Computed values

HSE06 hybrid DFT run on tetragonal ZrHf2CuN [P4/mmm] finished: formation energy = -0.72 eV atom⁻¹
DFT (PBEsol) run on tetragonal PtPdSi4 [P4/mmm] finished: formation energy = -0.39 eV atom⁻¹
PBEsol+SOC run on rhombohedral RaB2H6 [R3m] (remark: doubtful: it includes the strain energy of another functional's geometry) finished: formation energy = -0.37 eV atom⁻¹
rSCAN run on monoclinic Li2LaBiSe3S [Pm] (remark: doubtful: it includes the strain energy of another functional's geometry) finished: formation energy = -1.41 eV atom⁻¹